Computed values

alpha-cristobalite SiO2 [P41212], (001) surface, 8.9 Å film by HSE06 -> calculated band gap 5.32 eV; vs observed: bulk SiO2 (quartz, P3121): band gap 9.3 eV (single crystal, 298 K, indirect)
Cr1 Ge2 Mo1 Te6, 2D sheet by PBE (remark: doubtful: the cell and its end members may not have kept one structure) -> mixing energy relative to isostructural GeCrTe3 and GeMoTe3 sheets -2.958 meV per atom
HfNI [R-3m], sheet, 2 layers by PBE+D3(BJ) -> conduction band minimum below the vacuum level 4.01 eV
tetragonal Fe2 S1 Se1 [#99], 2D sheet, N = 2 layers by LDA (remark: doubtful) -> average DOS within approximately ±0.2 eV of the Fermi level 0.618 states/eV per atom
HfSnGe2Si2N8 [P1], neutral Ge vacancy (site 1 of 2), 28-atom cell by HSE06@PBE -> calculated max. energy gap near EF 1.051 eV, calculated HOMO-LUMO gap 0.982 eV, net spin magnetization integrated over the cell 2 μ_B, maximum site-projected spin moment 0.226 μ_B
monoclinic Mo1 W3(010) surface [#11], 6.7 Å slab by PBEsol -> average DOS within approximately ±0.2 eV of the Fermi level 0.870 states/eV per atom
orthorhombic As1 O5 V1 [#31] by optB88-vdW (remark: doubtful) -> electron effective mass m* 5.33 m0
orthorhombic Al2 As1 P1 [#26] by optB88-vdW (remark: doubtful: it includes the strain energy of another functional's geometry) -> mixing energy relative to AlAs and AlP in the P63mc structure 6.127 meV per atom
orthorhombic Li2 Mg1(100) surface [#63], 9.8 Å slab by PBE -> ⟨dNN⟩ 2.860 Å, distance between the top and bottom atomic planes of the slab 7.364 Å, closest atom–atom distance 2.794 Å
cubic F4 Mg1 N4 Sc4 Zn1 [#216] by PBE -> bulk elastic modulus 97 GPa
monoclinic Al1 As1 Ga1 N1 [#6] by PBEsol -> bulk elastic modulus 112 GPa
rhombohedral C2 Ta1 Ti1 [#166] by PBEsol -> volume 10.4 Å³ per atom
Na3Li3ZnGa2 [Cm] by AM05 (remark: doubtful: it includes the strain energy of another functional's geometry) -> mixing energy relative to Na6ZnGa2 and Li6ZnGa2 in the C2/m structure 46.92 meV per atom
SnBiSbTe4 [P21/m], sheet, 2 layers by LDA -> cleaving energy 0.26 J/m2
AlAg3 [Pm-3m] by optB88-vdW -> bulk elastic modulus 91 GPa
Ge2 S7 Se1 Sn2, 2D sheet by SCAN (remark: doubtful) -> conduction band minimum below the vacuum level 5.63 eV